We ran r2SCAN+rVV10//rev-vdW-DF2 on the reaction Ru(PhEt)* + O* → Ru(cyclo[C(CHCH3)CHCHCHCHCH])* + OH* on Ru(10-11) (PhEt: ethylbenzene) (remark: this method puts whole depositions too far uphill) and found that its reaction energy (each species adsorbed separately) is -0.39 eV.
When the reaction SiMe3(NMe2) → SiMe3* + NMe2* (SiMe3(NMe2) = (dimethylamino)trimethylsilane) on bare Mo(110) surface (1.12 nm² periodic slab model) is calculated with RPBE//r2SCAN+rVV10 (remark: not checked against measurements), the reaction energy (from the separated reactants to the adsorbed products) is -0.32 eV.
We ran RPBE//rev-vdW-DF2 on the reaction Al(N(CH3)2)3F* → Al(N(CH3)2)2F* + N(CH3)2* on Al-terminated γ-TiAl(110) (remark: this method puts whole depositions too far uphill) and found that its reaction energy (each species adsorbed separately) is -0.74 eV.
We ran HSE06-D3(BJ)//r2SCAN+rVV10 on the reaction Ru(tmm)(CO)3 → Ru(tmm)(CO)2* + CO (Ru(tmm)(CO)3 = tricarbonyl(trimethylenemethane)ruthenium) at a full inhibitor layer of acetic acid (bound by AcOH + OH* → C2H3O2* + H2O; 4.1 per nm²) on model native oxide of Mo: a-MoO₃, 4.1 OH nm⁻² (1.46 nm² periodic slab model) (remark: not checked against measurements; a structure isn't fully relaxed; one patch of a glass that a learned potential made; the reference layer relaxed to a lower form) and found that its reaction energy (from the separated reactants to the adsorbed products) is 0.63 eV and its reaction energy (from the separated reactants to the separated products) is 0.84 eV.
We ran rev-vdW-DF2//r2SCAN+rVV10 on the reaction Ru(EtCp)2 → C14H17Ru* + H* (by C-H scission, and then H2O leaves to the gas; Ru(EtCp)2 = bis(ethylcyclopentadienyl)ruthenium) at a full inhibitor layer of ethanol (bound by EtOH + OH* → C2H5O* + H2O; 5.6 per nm²), less one molecule per cell, on Cu₂O(100) with a bridging OH density of 5.6 nm⁻², as a model of the native oxide on Cu (1.43 nm² periodic slab model) (remark: not checked against measurements) and found that its reaction energy (from the separated reactants to the adsorbed products) is 0.77 eV and its reaction energy (from the separated reactants to the separated products) is 1.12 eV.
We ran rev-vdW-DF2 on the reaction Mo((CH3)3CN)2(NH)* → Mo((CH3)3CN)2* + NH* on Mo/N-terminated β-Mo2N(001) (remark: this method puts whole depositions too far uphill; the program warned about an electronic state) and found that its reaction energy (each species adsorbed separately) is -0.40 eV.
When the reaction O-H* + MoO2Cl2 → O-MoOCl2(OH)* on amorphous Ta₂O₅ with 4.7 OH/nm² (1.27 nm² periodic slab model) is calculated with ωB97M-V//r2SCAN+rVV10 (remark: not checked against measurements; one patch of a glass that a learned potential made; other bonds change too; the slab has a lower form), the reaction energy (from the separated reactants to the adsorbed products, with the surface annealed) is -1.69 eV.
When the reaction [C7H17NO2Si]H* + MoCl5 → [C7H17NO2Si]MoCl4* + HCl at a full inhibitor layer of (3-aminopropyl)triethoxysilane (bound by APTES + H* → SiC7H18NO2* + C2H6O; 1.4 per nm²) on amorphous SiO2 with 4.1 OH per nm² (1.45 nm² cell) is calculated with optB88-vdW//r2SCAN+rVV10 (remark: not checked against measurements; one patch of a glass that a learned potential made; the slab has a lower form), the reaction energy (from the separated reactants to the adsorbed products) is -0.71 eV.